ZrCd2 intermetallic [I4/mmm], +3% biaxial strain in the (001) plane by DFT-PBEsol => lattice constant a 3.212 Å, lattice constant c 12.18 Å, density 8.355 g/cm³, mean distance to the nearest neighbour 3.022 Å, shortest distance from Zr to its first shell of neighbours 3.071 Å, longest distance from Zr to its first shell of neighbours 3.212 Å
BiCl2PrTe2 [P4mm], +1% uniaxial strain along [110], other dimensions held by PBE+D3 => net moment 0.33 μB per atom